Simulation summary

We ran r2SCAN+rVV10 on a free-standing (001) film of 6 cation layers cut from polar orthorhombic (Pca21) ZrO2 (polar axis c, with 3 H2O taken up on each face per 27 Å² cell, faces named by its polarization as cut) (remark: not checked against measurements; the film left that phase as it relaxed, and what it became depends on the search) and found that its half the slab's total excess 2D stress along the 5.06 Å lattice vector (tensile positive) is -5.73 N/m, its half the slab's total excess 2D stress perpendicular to the 5.06 Å lattice vector (tensile positive) is -6.71 N/m and its absolute excess shear stress per surface along the 5.06 Å lattice vector is 0.07 N/m.